When AlMe2Cl/Si(111):Cl with one Cl on every top Si atom (coverage 0.87 × 10¹⁴ cm⁻², molecular state) is calculated with r²SCAN+rVV10, the nearest nonbonded approach of adsorbate Al to surface Cl is 3.46 Å.